First-principles data

crystal & space group & functional & shear modulus [GPa] & Young's modulus [GPa] & Poisson ratio & density [g/cm³] & hydrostatic bulk modulus [GPa] & universal anisotropy index \\
\hline
CuZn7 & No. 187 & r2SCAN & 60.2 & 152 & 0.26 & 7.98 & 105 & 0.20 \\